Formula, Space group, Case, Functional, Remark, Result
reaction HfF₄(g) + SiH₄(g) → Hf(SiH₃)F₃(g) + HF(g), -, -, PW6B95-D3(BJ)//ωB97X-D3(BJ), not checked against measurements; the saddle lies below the separated products, enthalpy barrier at 298 K with respect to the free reactants on the singlet potential energy surface 196.1 kJ mol⁻¹
SiBr₂Cl_ads → SiBr₂_ads + Cl_ads on silicon-terminated Mo₃Si(110), -, -, optB88-vdW//rev-vdW-DF2, the same calculation in rev-vdW-DF2 missed its lab check, "forward barrier Ea,fwd, referenced to the adsorbed reactant 0.42 eV"
gaseous In(iBu), -, name: isobutylindium, ωB97M-V//ωB97X-D3(BJ), not checked against measurements, adiabatic ionization energy 6.82 eV
gas-phase reaction GaMe2(nPr) → GaHMe2 + propene, -, -, ωB97M(2)//PBE0-D3(BJ), the same calculation in ωB97M-V missed its lab check, enthalpy of activation at 298 K (one step) 137.8 kJ mol⁻¹
α-Al₂O₃, "R3̄c, No. 167", "point defect Gd_Al, N_defect = 1E+20 cm-3, zero defect charge", PBEsol (partly with r2SCAN force constants) + T-matrix and Boltzmann transport, the same calculation in r2SCAN missed its lab check, average inverse relaxation time for phonon-defect scattering at 2 THz (mass term only) 3.1 ns⁻¹; average inverse relaxation time for phonon-defect scattering at 3 THz (mass term only) 41 ns⁻¹; average inverse relaxation time for phonon-defect scattering at 4 THz (mass term only) 440 ns⁻¹; average inverse relaxation time for phonon-defect scattering at 6 THz (mass term only) 88 ns⁻¹; average inverse relaxation time for phonon-defect scattering at 8 THz (mass term only) 68 ns⁻¹; average inverse relaxation time for phonon-defect scattering at 12 THz (mass term only) 39 ns⁻¹
elementary step HCOOH* + Cl* ⟶ HCOO* + HCl* on Cl-precovered Mo(110) at 5.3 Cl per nm², -, slab cell with a surface area of 1.12 nm², harmonic transition-state theory on r2SCAN+rVV10//rev-vdW-DF2, "the same calculation in rev-vdW-DF2 missed its lab check on clean surfaces' barriers; an adsorbed state may be short-lived; the layer rearranges into a higher form than its reference, and a lower one may exist; only an estimate, as no saddle converged", "log10 kb (s⁻¹ per site, unit coverages) at 300 °C 10.1"
the Rh adatom on fcc Rh(111), -, ideal cut, RPBE, the same calculation in r2SCAN missed its lab check, "Em 0.17 eV; activation energy of diffusion, formation plus migration 1.45 eV"
"AlMe2Cl adsorbed on fluorinated bixbyite In2O3(111), with 3.4 bridging F per nm²", -, "molecular adsorbate, areal density 0.56 nm⁻²", ωB97M-V//r2SCAN+rVV10, "not checked against measurements; at best metastable, as a reacted form is lower in r2SCAN+rVV10", adsorption energy relative to ½ [AlMe2Cl]2 -1.76 eV
a-Si₃N₄ with coverages of 4.3 nm⁻² for F and 4.3 nm⁻² for NH, -, "etch step (*N)2SiF2 + HCl(g) → (*N)SiClF2 + *NH (HCl breaking the Si-N back bond; once the site has reacted with 1 HF), attack on the 1.72 Å bond of the Si with pre-reaction bonds to F (1.58, 1.58 Å) and N (1.72, 1.74 Å), in a cell of 1.16 nm²", r2SCAN+rVV10, "its edge-sharing tetrahedra may be unusually reactive; one patch of a glass that a learned potential made; one site of one small amorphous model; the surface is metastable, as it has a lower form", zero-point vibrational energy (ZPVE) contribution to the reaction energy from isolated reactants to product 0.15 eV
oxygen vacancy near the a-Al₂O₃/a-InGa₃Zn₂O₈ interface, -, "z = 1.1 Å into amorphous InGa₃Zn₂O₈, with z = 0 at interface 1", TASK, one site in one model; shallow levels aren't counted; a lower structure may be missing, stable charge state across the a-InGa₃Zn₂O₈ band gap 2 e
oxygen vacancy near the a-SiO₂/a-InGaZnO₄ interface, -, "3.3 Å into the amorphous InGaZnO4 from interface 1, total charge +1, reaction: H in the O vacancy → the vacancy + H on a nearby anion", HISS, one path at one site in one model; not checked against measurements, "Ea,rev 1.52 eV"
perovskite SrTiO₃/BaZrO₃ (110) superlattice, -, "repeat unit of 2 then 2 cation layers, unstressed, symmetry P2, pseudocubic cell with b ≥ a", PBEsol on r2SCAN+rVV10 geometries, not checked against measurements; its symmetry isn't settled, average Born effective charge of Ti along the a axis 6.40 e; ⟨Z*bb⟩ of Ti 6.41 e; Born effective charge along c averaged over all Ti ions 5.04 e; average Born effective charge of Zr along the a axis 6.44 e; ⟨Z*bb⟩ of Zr 6.44 e; Born effective charge along c averaged over all Zr ions 6.08 e
low-cristobalite SiO₂(101) carrying 4.9 single (Q³) SiOH groups per 100 Å², -, "reaction O-H* + GeCl4 → O-GeCl3* + HCl (first ligand exchange), A_cell = 1.63 nm²", rev-vdW-DF2//r2SCAN+rVV10, r2SCAN+rVV10 missed its lab check on barriers; a higher saddle may lie on the way, "activation energy from the adsorbed state 0.80 eV; E(TS) − E(separated reactants) 0.40 eV; reverse activation energy relative to the adsorbed products 0.71 eV; overall barrier for reaction and desorption, taken as the largest uphill energy difference from any earlier to any later state 0.80 eV"
substitutional nitrogen (N_O) with additional fluorine near the a-Al₂O₃/a-InGaZnO₄ heterointerface, -, "z = 6.5 Å into amorphous InGaZnO₄, with z = 0 at interface 1", r2SCAN meta-GGA, one site in one model; not checked against measurements, "energy released on binding a free F atom, with the defect in charge state -1 both before and after 2.88 eV; Eb(F) at EF = EC of a-InGaZnO₄ (vs. free F atom, Eb > 0 means bound) 3.32 eV"
4H-SiC, -, "N_C–Fᵢ pair, 4H polytype, charge +1, spin 1/2, on the quasi-cubic site of C, about Cs symmetry, nucleus: Si with 4 C at 1.87 to 1.88 Å, 3.94 Å from the atom with the most spin, mean of 2 alike", r2SCAN on HSE06 geometries, this charge is never the stable one, spin density integrated over the atom's Voronoi cell 0.007 electrons
gaseous MoO2Cl2(NMe3), -, name: dichlorodioxo(trimethylamine)molybdenum, binary-encounter-Bethe (BEB) theory on Hartree-Fock orbitals with an ωB97M-V threshold, not checked against measurements; Hartree-Fock's electronic state may differ from DFT's, total electron ionization cross section at 100 eV 21.3 Å²; total electron ionization cross section at 200 eV 17.5 Å²; total electron ionization cross section at 500 eV 10.5 Å²; total electron ionization cross section at 1000 eV 6.42 Å²